Simulation summary

rev-vdW-DF2 predicts that Au_Mo in A15 Mo3Sn (1 in 24) (remark: doubtful: it includes the strain energy of another functional's geometry) has a ΔE_sub of 1.42 eV.
r2SCAN+rVV10 predicts that Cd_Sn (next to 3 Au and 1 Sb) in Au2Sn2Sb (Cmc21, no. 36) (1 in 12) (remark: doubtful: it includes the strain energy of another functional's geometry) has a ΔE_sub of -0.17 eV.
PBEsol predicts that Ag_Cu in Mg4CuO5 (I4/mmm, no. 139) (1 in 5) (remark: doubtful) has a ΔE_sub of 1.33 eV.
r2SCAN+D3(BJ)-ATM predicts that As_S (site 2 of 2) in Cd2Zn2S3Se (Fmm2, no. 42) (1 in 12) (remark: doubtful: it includes the strain energy of another functional's geometry) has a ΔE_sub of 2.45 eV.
MACE-MPA-0 (machine-learned potential) predicts that Cl_S (site 4 of 4) in Cd4HgS4Se (P1, no. 1) (1 in 16) has a ΔE_sub of -0.56 eV.
HSE06 predicts that Al_Cr (site 2 of 2) in Cu2Cr3TaS8 (P2/m, no. 10) (1 in 6) (remark: not the ground state; doubtful: it includes the strain energy of another functional's geometry) has a ΔE_sub of -0.14 eV.
PET-OMAD-S (machine-learned potential) predicts that Ga substituting for Zn in MgLaZnIn (F-43m) (1 in 8) has a ΔE_sub of -0.30 eV.
r2SCAN+D3(BJ) gives Na_Nb in NbS (P3m1, no. 156) (1 in 18) a ΔE_sub of -0.18 eV.
HSE06 predicts that Ge_Sb (next to 4 Ga) in Ga3AlPSb3 (Amm2, no. 38) (1 in 12) (remark: doubtful: it includes the strain energy of another functional's geometry) has a ΔE_sub of 0.85 eV.
PBEsol gives Mo_Mn in TiMnRuAl (F-43m, no. 216) (1 in 8) a ΔE_sub of 1.07 eV.
PET-OMat-S (machine-learned potential) gives Fe_Ni (site 3 of 3) in Pt6Ni5Si (C2/m, no. 12) (1 in 15) a ΔE_sub of -0.33 eV.
r2SCAN predicts that Hf_Nb in Ba3FeNb2O9 (P-3m1, no. 164) (1 in 6) (remark: doubtful) has a ΔE_sub of -2.16 eV.
PET-OMAD-S (machine-learned potential) predicts that Sn_Ga (13-fold site) in YRuCo2Ga4 (R-3m, no. 166) (1 in 16) has a ΔE_sub of 0.70 eV.
r2SCAN predicts that In_Nb in NbTe4 (C2/c, no. 15) (1 in 6) has a ΔE_sub of 2.17 eV.
PBEsol predicts that Fe_Ru in filled skutterudite BaRu4Sb12 (1 in 8) has a ΔE_sub of 0.50 eV.
r2SCAN gives Te substituting for Ge in chalcopyrite ZnGeP2 (I-42d) (1 in 8) a ΔE_sub of 3.00 eV.